single Ru atom adsorbed on Ru(0001) with 23.6 preadsorbed B atoms per nm², 1.02 nm² surface supercell
functional: rev-vdW-DF2
remark: the layer has a lower arrangement that the search missed; the search may have missed a lower arrangement of the layer
shortest Ru-B distance (adsorbate Ru, surface B): 2.12 angstrom
shortest adsorbate-surface Ru-Ru bond length: 2.55 angstrom